crystal & case & theory & remark & valence band offset relative to the wurtzite phase (anion-aligned) [eV] & CBO with respect to the wurtzite phase (anion-aligned, positive if higher than in wurtzite) [eV] \\
\hline
zb-Zn0.67Mg0.33O:Al with Al on 4.17% of cation sites and compensating cation vacancies on 2.08% & stress-free, one quasi-random Zn29Mg16Al2O48 cell & HSE06 on r2SCAN+rVV10 geometries & not checked against measurements & -0.12 & -0.13 \\
rock-salt Al0.67Sc0.33N co-doped with 8.33 at.% Zn and 8.33 at.% Si (cation basis) & stress-free, one quasi-random Al24Sc16Si4Zn4N48 cell & HSE06 on r2SCAN+rVV10 geometries & not checked against measurements & 1.14 & -0.58 \\
zinc blende Zn0.67Mg0.33O with S on 8.33% of the anion sites & stress-free, one quasi-random Zn32Mg16O44S4 cell & HSE06 on r2SCAN+rVV10 geometries & not checked against measurements & 0.19 & -0.14 \\
planar-constrained hexagonal h-ZnO with 4.17% of the cations replaced by Li and 4.17% by B & stress-free, one quasi-random Zn44Li2B2O48 cell & HSE06 on r2SCAN+rVV10 geometries & not checked against measurements & -0.12 & 0.01 \\